- clean Mo(110) surface, reaction InCp → C5H4In* + H* (by C-H scission; InCp = (cyclopentadienyl)indium), slab cell with a surface area of 1.12 nm²: r²SCAN+rVV10 (remark: not checked against measurements) reaction energy before product desorption, relative to the separated reactants -3.44 eV
- C (Fd-3m), N on C's site, charge -1, no free-carrier scattering: PBEsol (partly with r²SCAN force constants) + T-matrix and Boltzmann transport (remark: the same calculation in r2SCAN missed its lab check on dopants that give free carriers; from a small supercell, whose images affect the defect strongly) κ_L at 300 K with 1 × 10¹⁷ defects/cm³ 2310 W/m-K, κ_lat(300 K) at a defect concentration of 1×10¹⁸ cm⁻³ 2240 W/m-K, lattice thermal conductivity κ_l (300 K, 1e19 defects/cm³) 1830 W/m-K, κ_ph (T = 300 K, N_def = 1 × 10²⁰ cm⁻³) 942 W/m-K, lattice thermal conductivity at 300 K for a defect concentration of 1 × 10²¹ cm⁻³ 360 W/m-K
- 3C-SiC (F-43m), C on the Si site, lowest-energy structure taken separately for each charge: DFT (r2SCAN) (remark: not checked against measurements) triply degenerate eigenvalue of the elastic dipole tensor (q = 0, > 0 for dilatation of the crystal) -13.7 eV
- rock-salt SnP (Fm-3m): PBEsol + Boltzmann transport (remark: the same calculation in r2SCAN missed its lab check) carrier mean free path of the electrons at 295 K, as the ρλ product over the electron-phonon resistivity 12.9 nm, current-weighted electron MFP at 295 K 13.3 nm